Calculated properties

Calculations on the gas-phase proton-transfer reaction BBr₂OH + H₂O → BBr(OH)₂ + HBr with ωB97X-D3(BJ) yield a d(B-Br) for the reacting bond of reactant 1 of 1.92 Å, a Mayer bond index for the B-Br bond that reacts in the first reactant of 1.28, a Hirshfeld stockholder charge of the first reactant's boron atom of 0.18 e, a length of the reacting H–O bond in the second reactant of 0.96 Å and a H-O Mayer BO (reacting bond, reactant 2) of 1.00.